Computed values

According to DFT-r2SCAN, tetragonal RbBaYWO6 (P4_2/mmc) has a crystallographic density Dx of 6.68 g/cm³, an energy above the convex hull of competing phases of 13 meV atom⁻¹ and a cohesive energy of the solid of 6.17 eV atom⁻¹.
At the r2SCAN+rVV10 level, rhombohedral TlAgBi2Te4 (R-3m) shows a crystallographic density Dx of 8.11 g/cm³ and a cohesive energy of the solid of 2.84 eV atom⁻¹.
According to DFT-r2SCAN, orthorhombic MgZrSb (Pnma) has a crystallographic density Dx of 5.55 g/cm³, an energy above the convex hull of competing phases of 246 meV atom⁻¹, a cohesive energy of the solid of 3.70 eV atom⁻¹ and a density of states at the Fermi level of 0.42 per eV per atom.
At the r2SCAN+rVV10 level, orthorhombic Zn3AsP (Pmm2) shows a crystallographic density Dx of 5.37 g/cm³, an energy above the convex hull of competing phases of 59 meV atom⁻¹, a cohesive energy of the solid of 2.50 eV atom⁻¹ and a density of states at the Fermi level of 0.07 per eV per atom.
At the r2SCAN+rVV10 level, orthorhombic MoTeSe (Pnnm) shows a crystallographic density Dx of 7.21 g/cm³ and a cohesive energy of the solid of 4.26 eV atom⁻¹.
At the DFT-r2SCAN level, tetragonal Mg4RhCu (P4/mcc) shows a crystallographic density Dx of 3.99 g/cm³, an energy above the convex hull of competing phases of 68 meV atom⁻¹, a cohesive energy of the solid of 2.91 eV atom⁻¹ and a density of states at the Fermi level of 0.29 per eV per atom.
According to DFT-r2SCAN, hexagonal NbBeSi (P6_3/mmc) has a crystallographic density Dx of 5.58 g/cm³, an energy above the convex hull of competing phases of 60 meV atom⁻¹, a cohesive energy of the solid of 5.41 eV atom⁻¹ and a density of states at the Fermi level of 0.32 per eV per atom.
At the DFT-r2SCAN level, InSnS2 (P4/mmm) shows a crystallographic density Dx of 5.26 g/cm³, an energy above the convex hull of competing phases of 158 meV atom⁻¹, a cohesive energy of the solid of 3.34 eV atom⁻¹ and a density of states at the Fermi level of 0.29 per eV per atom.
According to DFT-r2SCAN, cubic LiTaIrAl (F-43m) has a crystallographic density Dx of 11.75 g/cm³, an energy above the convex hull of competing phases of -129 meV atom⁻¹ and a cohesive energy of the solid of 5.81 eV atom⁻¹.
At the DFT-r2SCAN level, orthorhombic ZrSnO4 (Pmmm) shows a crystallographic density Dx of 6.06 g/cm³ and a cohesive energy of the solid of 6.15 eV atom⁻¹.
According to DFT-r2SCAN, La4Ti2W7O27 (P321) has a crystallographic density Dx of 7.49 g/cm³, an energy above the convex hull of competing phases of 42 meV atom⁻¹, a cohesive energy of the solid of 6.76 eV atom⁻¹ and a density of states at the Fermi level of 0.23 per eV per atom.
At the vdW-DF3-opt2 level, Nb4C3Br2 (P-3m1) shows a crystallographic density Dx of 7.15 g/cm³, an energy above the convex hull of competing phases of 43 meV atom⁻¹ and a density of states at the Fermi level of 0.35 per eV per atom.
At the DFT-r2SCAN level, HoCo3B2 (P6/mmm) shows a crystallographic density Dx of 9.50 g/cm³, an energy above the convex hull of competing phases of 14 meV atom⁻¹ and a density of states at the Fermi level of 0.31 per eV per atom.
According to r2SCAN+rVV10, tetragonal Be2TeSe (I-42d) has a crystallographic density Dx of 4.75 g/cm³, an energy above the convex hull of competing phases of 27 meV atom⁻¹ and a cohesive energy of the solid of 3.92 eV atom⁻¹.
According to DFT-r2SCAN, CaMg(TeO3)2 (P21/c) has a crystallographic density Dx of 5.09 g/cm³, an energy above the convex hull of competing phases of 54 meV atom⁻¹ and a cohesive energy of the solid of 4.51 eV atom⁻¹.
According to r2SCAN+rVV10, orthorhombic Cs3VTe3S (Pnma) has a crystallographic density Dx of 4.33 g/cm³, an energy above the convex hull of competing phases of 43 meV atom⁻¹ and a cohesive energy of the solid of 3.35 eV atom⁻¹.
According to DFT-r2SCAN, tetragonal V2WRe (P4_2/mmc) has a crystallographic density Dx of 13.51 g/cm³, an energy above the convex hull of competing phases of 140 meV atom⁻¹, a cohesive energy of the solid of 6.38 eV atom⁻¹ and a density of states at the Fermi level of 0.78 per eV per atom.
At the DFT-r2SCAN level, cubic hafnium tungstate (P2_13) shows a crystallographic density Dx of 5.81 g/cm³, an energy above the convex hull of competing phases of 40 meV atom⁻¹ and a cohesive energy of the solid of 6.77 eV atom⁻¹.
As measured, ZnS (phase not stated) has a density of 4.079 g/cm³ (300 K) and a cohesive energy of 3.16 eV per atom. According to DFT-r2SCAN, 15R-zinc sulfide has a crystallographic density Dx of 4.13 g/cm³, an energy above the convex hull of competing phases of -598 meV atom⁻¹ and a cohesive energy of the solid of 3.19 eV atom⁻¹.
According to DFT-r2SCAN, cubic Ni4Al3Si5 (P-43m) has a crystallographic density Dx of 4.69 g/cm³, an energy above the convex hull of competing phases of -7 meV atom⁻¹, a cohesive energy of the solid of 4.90 eV atom⁻¹ and a density of states at the Fermi level of 0.30 per eV per atom.
At the r2SCAN+D4 level, rhombohedral GaGeSe (R-3m) shows a crystallographic density Dx of 5.07 g/cm³ and an energy above the convex hull of competing phases of 8 meV atom⁻¹.
According to DFT-r2SCAN, tetragonal Dy3ZrNi4B16 (I-4m2) has a crystallographic density Dx of 6.97 g/cm³, an energy above the convex hull of competing phases of 33 meV atom⁻¹ and a density of states at the Fermi level of 0.32 per eV per atom.
At the r2SCAN+rVV10 level, cubic BeAl2S4 (Fd-3m) shows a crystallographic density Dx of 2.78 g/cm³, an energy above the convex hull of competing phases of 2 meV atom⁻¹ and a cohesive energy of the solid of 4.63 eV atom⁻¹.
At the optB86b-vdW level, orthorhombic AgGaAl4 (Cmcm) shows a crystallographic density Dx of 4.72 g/cm³, an energy above the convex hull of competing phases of 36 meV atom⁻¹ and a density of states at the Fermi level of 0.34 per eV per atom.